Task: estimate the PBEsol+D3(BJ) result for the Va_Se⁰ defect (next to 1 Al) in LiLu₄AlSe₈ (space group #216) (supercell size: 28 atoms, reference: pure elements) (remark: doubtful: it includes the strain energy of another functional's geometry).
Answer: formation energy 3.94 eV

Task: estimate the r2SCAN+D4 result for the CdBe₄S₃Se₂ (112̄0) surface (space group #160) (film thickness 3.6 Å) (remark: doubtful: it includes the strain energy of another functional's geometry).
Answer: surface energy 0.40 J/m²